Computed values

Q: What does PBE give for WIrO4 (No. 14)?
A: The shortest interatomic distance is 1.952 Å.

Q: What does PBEsol give for NiZnGa4 (No. 12)?
A: The shortest interatomic distance is 2.373 Å.

Task: estimate the PBEsol result for NaBS2 (P21/c).
Answer: shortest interatomic distance 1.785 Å

Q: What does PBEsol give for Zn2Al3 (No. 12)?
A: The shortest interatomic distance is 2.771 Å.

Q: What does r2SCAN give for InAlN2 (No. 8)?
A: The shortest interatomic distance is 1.862 Å.

Task: estimate the PBEsol result for TaNbP4 (No. 8).
Answer: shortest interatomic distance 2.202 Å

Task: estimate the PBEsol result for InCu3O2 (No. 3).
Answer: shortest interatomic distance 1.811 Å

Task: estimate the PBEsol result for In4AlAs2Sb3 (No. 8).
Answer: shortest interatomic distance 2.469 Å

Task: estimate the PBE result for CaMgH4 (P21/m).
Answer: shortest interatomic distance 1.907 Å

Task: estimate the PBE result for YNbO4 (No. 4).
Answer: shortest interatomic distance 1.888 Å

Q: What does PBE give for Pb6S5Se (No. 12)?
A: The shortest interatomic distance is 2.973 Å.

Q: What does PBE give for CuGaSSe (No. 9)?
A: The shortest interatomic distance is 2.295 Å.